Simulation summary

crystal; case; functional; remark; initial-state Ga 1s binding-energy shift (relative to its element's mean in the defect-free film) [eV]; initial-state Ga 1s binding-energy shift (relative to the same atom without the defect) [eV]
amorphous In-Ga-Zn oxide (In:Ga:Zn = 1:4:1); "Ga atom (bonded to 5 O; to 4 O without the defect; 3.27 Å from the defect) at interstitial H (charge -1; as a hydroxyl; nearest metals Ga at 2.4 Å, Ga at 2.7 Å, In at 2.8 Å, In at 3.0 Å and Ga at 3.1 Å)"; DFT-r2SCAN; "not checked against measurements; a learned potential made the glass; metals trap two of the electrons, and in HSE06 such forms are almost never as stable as charge +1; without the cell's charged background, about 0.2 eV higher per unit of positive charge; with the core hole its sign may differ"; -0.08; -0.33
amorphous In-Ga oxide (In:Ga = 1:5); "Ga atom (bonded to 5 O; 3.59 Å from the defect) at an O vacancy holding one H (charge +1; as H on metal; the missing O was bonded to 3 Ga; nearest metals Ga at 1.8 Å, Ga at 2.0 Å, Ga at 2.1 Å, Ga at 3.1 Å and Ga at 3.6 Å)"; DFT-r2SCAN; "not checked against measurements; a learned potential made the glass; without the cell's charged background, about 0.2 eV higher per unit of positive charge; with the core hole its sign may differ"; 0.10; 0.13
amorphous In-Ga-Zn oxide (In:Ga:Zn = 2:3:1); "Ga atom (with a share of the trapped electrons; neighbours O at 1.86, 1.90 and 1.91 Å; nearest metal In at 2.61 Å; 1.95 Å from the defect) at an O vacancy with one H 4.2 Å away (charge -1; as H on metal; the missing O was bonded to 2 In and 2 Ga; the metals nearest to the vacant site are In at 1.6 Å, Zn at 1.8 Å, Ga at 1.9 Å, Ga at 3.1 Å and Ga at 3.6 Å)"; DFT-r2SCAN; "not checked against measurements; a learned potential made the glass; it may ionize in a larger cell; metals trap two of the electrons, and in HSE06 such forms are almost never as stable as charge +1; without the cell's charged background, about 0.2 eV higher per unit of positive charge; with the core hole its sign may differ"; -0.17; 0.34
Ga2O3 in the amorphous state; "Ga atom (bonded to 6 O; 3.85 Å from the defect) at interstitial H (charge -1; as H on metal; nearest metals Ga at 1.7 Å, Ga at 1.9 Å, Ga at 2.8 Å, Ga at 3.2 Å and Ga at 3.3 Å)"; DFT-r2SCAN; "not checked against measurements; a learned potential made the glass; usually not the lowest form at this charge; without the cell's charged background, about 0.2 eV higher per unit of positive charge; with the core hole its sign may differ"; -0.62; -0.02